Formula, Method, Remark, Result
oxygen-transfer redox reaction Co(CH2CHCH2)(CO)2(g) + N2O(g) → CoO(CH2CHCH2)(CO)2(g) + N2(g), transition-state theory with Eckart tunneling on PW6B95-D3(BJ)//ωB97X-D3(BJ), "the same calculation in ωB97M-V missed its lab check on rates; needs a change of spin, so may be far slower; another path, which needs no crossing of spins, may set the rate; a far lower saddle may exist", "log10 of the rate constant in cm³ molecule⁻¹ s⁻¹ (100 °C, triplet path, high-pressure limit) -28.9; log10 of the rate constant in cm³ molecule⁻¹ s⁻¹ (200 °C, triplet path, high-pressure limit) -25.4; log10 of the rate constant in cm³ molecule⁻¹ s⁻¹ (300 °C, triplet path, high-pressure limit) -23.1; log10 of the rate constant in cm³ molecule⁻¹ s⁻¹ (400 °C, triplet path, high-pressure limit) -21.4"
the gas-phase abstraction Ga(CH3)3 + CF3 → Ga(CH2)(CH3)2 + CHF3, transition-state theory with Eckart tunneling on PW6B95-D3(BJ)//ωB97X-D3(BJ), -, "log10 of the rate constant in cm³ molecule⁻¹ s⁻¹ (100 °C, high-pressure limit) -16.8; log10 of the rate constant in cm³ molecule⁻¹ s⁻¹ (200 °C, high-pressure limit) -16.2; log10 of the rate constant in cm³ molecule⁻¹ s⁻¹ (300 °C, high-pressure limit) -15.7; log10 of the rate constant in cm³ molecule⁻¹ s⁻¹ (400 °C, high-pressure limit) -15.4"